Calculated properties

Crystal; System; Theory; Remark; Normal stress (at 12% strain) [GPa]; Normal stress (at 15% strain) [GPa]; Normal stress (at 18% strain) [GPa]; Normal stress (at 21% strain) [GPa]; Normal stress (at 24% strain) [GPa]; Normal stress (at 27% strain) [GPa]
N in an interstitial site at the Σ5 (210)[001] symmetric tilt grain boundary of fcc Cu; GB coverage of one N atom per 0.14 nm², uniaxial strain along the GB normal at 0 K with no lateral strain, 30-site bicrystal supercell, shortest dimension 3.6 Å, 12 Å between GBs, zero strain at the solute-free bicrystal length, positive in tension; RPBE; a rearranged structure's, as it has already given way in part; 5.7; 8.3; 10.4; 11.8; 10.0; 11.2